Simulation summary

Within DFT (PBEsol), perovskite SrTiO3 with 4 Ca for Sr in 8 formula units (one quasi-random cell, (110) film clamped to the lattice of SrRuO3, space group P1) (remark: not checked against measurements; functionals give different space groups; for one orientation of the dopants) is found to have a ⟨σ∥⟩ (tension positive) of 3.6 GPa and a biaxial epitaxial strain η (negative = compressive, positive = tensile) of 0.96 %. a perovskite cell of 8 SrTiO3 units with 4 of its strontium atoms replaced by calcium (one quasi-random cell, (110) film at 0% biaxial strain, space group Pm) was studied in r²SCAN+rVV10 (remark: not checked against measurements; for one orientation of the dopants), where its ⟨σ∥⟩ (tension positive) equals 0.6 GPa. perovskite SrTiO3 with 4 Ca for Sr in 8 formula units (one quasi-random cell, (001) film clamped to the lattice of LaNiO3, space group Pm) was studied in DFT-LDA (remark: not checked against measurements; for one orientation of the dopants), where its ⟨σ∥⟩ (tension positive) equals -5.6 GPa and its biaxial epitaxial strain η (negative = compressive, positive = tensile) equals -1.67 %. Within DFT-LDA, a perovskite cell of 8 SrTiO3 units with 4 of its strontium atoms replaced by calcium (one quasi-random cell, (001) film clamped to the lattice of SrMoO3, space group Pm) (remark: not checked against measurements; for one orientation of the dopants) is found to have a ⟨σ∥⟩ (tension positive) of 5.1 GPa and a biaxial epitaxial strain η (negative = compressive, positive = tensile) of 2.52 %.